Simulation summary

We ran LDA on a two-dimensional (2D) nanosheet of WSSe in R3m (1-layer-thick film) (remark: doubtful) and found that its EA is 3.45 eV.

When a two-dimensional (2D) nanosheet of Sb₂SeTe₂ in R3m (1-layer-thick film) is calculated with MACE-MPA-0+D3(BJ) (machine-learned potential), the energy of cleavage is 0.51 J/m².

We ran PBE on Zr3MoN4 in P-6m2 and found that its lowest optical phonon frequency at Γ (imaginary shown as negative) is 29.73 cm^-1.

When the (10-10) facet of NbTiN₂ in P-3m1 (film 5.0 angstroms in thickness) is calculated with PBEsol, the surface energy is 2.00 J/m².

We ran PBEsol on a substitutional P impurity at the S site (PS) (next to 1 Cd and 3 Hg) in CdHgS₂ in P3m1 (1/18 substitution) and found that its ΔE_sub is 1.55 eV.

When TaP in P-6m2 is calculated with WC (remark: doubtful: it includes the strain energy of another functional's geometry), the E_form is -1.00 eV atom⁻¹.

We ran PBE on MgZn₃Sn₂O₈ in R-3m and found that its K_0 is 147 GPa.

We ran PBEsol on the (001) surface of marcasite LiO2 in Pnnm (5.3 Å film) and found that its E_vac − E_VBM is 4.62 eV.

When the (10-10) facet of TaAl in R-3m (film 4.2 angstroms in thickness) is calculated with PBE, the DOS within ~0.2 eV of E_F is 0.763 states/eV per atom.

We ran PBEsol on the (110) facet of MgZnO₂ in P4/mmm (film 6.4 angstroms in thickness) and found that its EA is 3.36 eV.

When a substitutional In impurity at the Li site (InLi) in hexagonal antiperovskite LiBa₃N (1/6 substitution) is calculated with PBEsol, the ΔE_sub is -0.91 eV.

When HfGeSn2O8 in I-4m2 is calculated with r2SCAN, the harmonic mean of the directional hole effective masses is 1.687 m_0.

We ran PBE on a neutral Bi vacancy (VBi) in CuBiOTe in P4/nmm (32-atom supercell, elemental reference states) and found that its formation energy is 0.18 eV.

When the (0001) facet of hcp Ti (film 15.8 angstroms in thickness) is calculated with CHGNet 0.3.0 (machine-learned potential), the surface energy is 0.62 J/m². Measurements on Ti (P63/mmc) find a mean surface energy of 1.7 J/m².

We ran PBE on the (11-20) surface of BaCaF4 in R-3m (8.4 Å film) and found that its avg. NN distance r_NN is 2.376 Å, its film thickness measured between the outermost atomic centers is 6.426 Å and its smallest interatomic separation is 2.278 Å.

When a substitutional O impurity at the N site (ON) in wurtzite AlN (doped with 25% oxygen) is calculated with PBEsol, the a-axis length is 3.113 Å, the lattice parameter c is 5.144 Å, the mean distance between the dopant and its 4 nearest neighbours is 1.988 Å and the change in average atomic volume is 3.175 %.

When Ge substituting for B in RbMgBO3 in P63/mmc (1 in 6) is calculated with PBEsol+D3(BJ), the total spin magnetic moment of the cell is 1 Bohr magnetons and the maximum site-projected spin moment is 0.193 Bohr magnetons.

We ran PBEsol on TiMoW2Fe8 in P3m1 and found that its DOS within ~0.4 eV of E_F is 1.360 states/eV per atom.

When a neutral Sb vacancy (VSb) in K₂Sb₂ZrS₆ in P-3 (33-site supercell) is calculated with r2SCAN, the maximum site-projected spin moment is 0.040 Bohr magnetons.

We ran PET-OMat-S (machine-learned potential) on the (100) facet of CoNiCu in Imm2 (film 3.7 angstroms in thickness) and found that its surface energy is 2.18 J/m².

We ran PBEsol on a substitutional O impurity at the Br site (OBr) in Sr₂BN₂Br in R-3m (1/4 substitution) and found that its calculated widest gap in the density of states around E_F is 2.387 eV and its calculated energy of the lowest unoccupied state relative to the highest occupied state is 0.000 eV.

When MnS in I-4m2 is calculated with LDA, the maximum site-projected spin moment is 4.052 Bohr magnetons. As measured, MnS (α, Fm-3m) has an ordered moment of 5 μB (for Mn, 4.2 K).

When FePtNi in P3m1 is calculated with PET-OMat-S (machine-learned potential) (remark: without LO-TO splitting), the highest-frequency Γ mode without LO–TO splitting is 278 cm^-1.

When a neutral C vacancy (VC) (site 1 of 4) in Ta₇NbC₈ in C2/m (32-site supercell) is calculated with PBE, the average nearest-neighbor outward relaxation at the defect site is 0.053 Å and the greatest distance moved by any host atom is 0.062 Å.

We ran r2SCAN on neutral interstitial Al (Alᵢ) in InAlPAs in Pm (24-atom supercell, elemental reference states) (remark: doubtful) and found that its formation energy is 3.64 eV.

We ran LDA on a neutral Si vacancy (VSi) (next to 4 Co and 6 Si) in PdCo₃Si₈ in Cmmm (24-site supercell) and found that its average nearest-neighbor outward relaxation at the defect site is -0.008 Å and its greatest distance moved by any host atom is 0.149 Å.

When Bi substituting for Si (site 2 of 5) in GeSi5N8 in Pm (1 in 10) is calculated with PBEsol (remark: doubtful), the calculated widest gap in the density of states around E_F is 1.250 eV.

We ran PET-OMat-S (machine-learned potential) on Cd12S9TeSe2 in P31m and found that its E_form is -0.61 eV atom⁻¹.

We ran PBE on a substitutional Pt impurity at the Fe site (PtFe) in mawbyite (H₂PbFe₂As₂O₁₀) (doped with 25% platinum) (remark: not the ground state) and found that its total spin magnetic moment of the cell is 14 Bohr magnetons and its maximum site-projected spin moment is 3.709 Bohr magnetons.

We ran LDA on a substitutional Sb impurity at the W site (SbW) in WMo₃Se₂Te₆ in P3m1 (1/4 substitution) (remark: doubtful: it includes the strain energy of another functional's geometry) and found that its ΔE_sub is 3.13 eV.

We ran optB88-vdW on a neutral Mo vacancy (site 1 of 2) in NbMo3S8 in P-6m2 (36-atom cell) (remark: doubtful) and found that its DOS within ~0.4 eV of E_F is 0.413 states/eV per atom.

We ran r2SCAN on the (10-10) surface of PdNiSi in P-62m (10.7 Å film) and found that its work function φ is 4.75 eV.